[HSE06] cubic Ir7Ni (Fm-3m), manganese substitutional on iridium (next to 12 Ir), 1 of 28 replaced: near-Fermi-level density of states (DOS, window half-width ≈ 0.4 eV) = 0.548 states/eV per atom, spin polarization ratio near the Fermi energy = -18.59 %, total spin magnetic moment of the cell = 14.97 μB, maximum site-projected spin moment = 4.075 μB
[r2SCAN+SOC] tetragonal ScZrTe (P4/nmm): near-Fermi-level density of states (DOS, window half-width ≈ 0.4 eV) = 0.646 states/eV per atom
[r2SCAN] rhombohedral Sc2Zr3Zn2 (R3m), neutral zirconium antisite on the scandium site (6-fold site), supercell of 28 atoms: near-Fermi-level density of states (DOS, window half-width ≈ 0.4 eV) = 0.692 states/eV per atom
[BLYP] HfZr3Sn2N2 (P3m1), neutral Zr-on-Hf antisite, 32-atom cell (remark: doubtful): near-Fermi-level density of states (DOS, window half-width ≈ 0.4 eV) = 0.493 states/eV per atom